When CHOH adsorbed on Si-terminated IrSi(011) (axes b < a < c) is calculated with rev-vdW-DF2 (remark: this method missed its lab check), the formation energy (against CH4(g), H2O(g) and H2(g)) is 1.33 eV.
We ran r²SCAN+rVV10 on MoCl5 adsorbed on Rh (111), bare (supercell area of 0.99 nm²) (remark: r2SCAN+rVV10's magnetism here may be an artefact) and found that its molecular adsorption energy (negative if bound) is -5.09 eV.
When the reaction Si-O + HF → Si-F + H-O of one molecule with one Si-O bond in amorphous-phase Zn2SiO4 (at one typical 1.61 Å bond of the attacked SiO4 unit, leaving O shared by 1 Si and 2 Zn, its other bonds at 130° and 139° to this one) is calculated with PBE0-D3(BJ) on r²SCAN+rVV10 geometries (remark: the same calculation in r2SCAN+rVV10 missed its lab check on reaction energies; a learned potential made the glass; other bonds change too; the search is unsure in glasses with a metal; the molecule splits at another bond first; the attacked bond doesn't fully break), the reaction energy (from the free gas and the empty glass, negative if favourable) is -0.15 eV.
When bis(ethylcyclopentadienyl)ruthenium adsorbed on a full inhibitor layer of CF3COOH (bound by CF3COOH + OH* → C2O2F3* + H2O; 3.4 per nm²) on amorphous SiO2 with 4.1 OH per nm² (1.45 nm² cell) is calculated with r²SCAN+rVV10 (remark: crowded by its periodic images; one patch of a glass that a learned potential made; the slab has a lower form), the shortest distance from the molecule's H to an inhibitor's F is 2.51 Å, the height of the precursor's Ru above the undisturbed layer's top heavy atom is 0.2 Å and the net Bader charge of the adsorbed molecule is 0.05 e.
When ruthenium at a substitutional site in bcc elemental tantalum is calculated with RPBE (remark: the same calculation in PBEsol missed its lab check), the relaxation volume is -5.6 Å³, the slope of the formation energy with tensile biaxial strain in the (110) plane is 65 meV/% and the slope of the formation energy with tensile strain under uniaxial stress along [100] is 16 meV/%.
We ran transition-state theory on r²SCAN-D4//PBE0-D3(BJ) on the gas-phase reaction PH2(hmds) → PH + SiMe3(NHSiMe3) (hmds: bis(trimethylsilyl)amido) (remark: not checked against measurements; the products need a change of spin) and found that its log10 of the high-pressure rate constant in s⁻¹ (200 °C) is -10.3, its log10 of the high-pressure rate constant in s⁻¹ (300 °C) is -6.1 and its log10 of the high-pressure rate constant in s⁻¹ (400 °C) is -3.2.
We ran rev-vdW-DF2 on SiHCl2 adsorbed on Si-terminated C54-TiSi2(111) and found that its shortest bond from adsorbate Si to surface Ti is 2.63 Å, its longest Cl-Si bond length within the adsorbate is 2.14 Å and its Si-H bond length within the adsorbate is 1.50 Å.
When the reaction O-H* + InMe3 → O-InMe2* + CH4 (first ligand exchange) on hydroxylated wurtzite ZnO(0001), OH_br density = 5.6 nm⁻² (br = bridging) (surface supercell of 1.08 nm²) is calculated with r²SCAN+rVV10 (remark: the polar slab has an unscreened field), the zero-point correction to the activation barrier (from the adsorbed state) is -0.13 eV, the zero-point correction to the transition-state energy (relative to the separated reactants) is -0.08 eV, the zero-point correction to the adsorption energy before reaction is 0.06 eV and the zero-point correction to the reaction energy (from the separated reactants to the separated products) is 0.00 eV.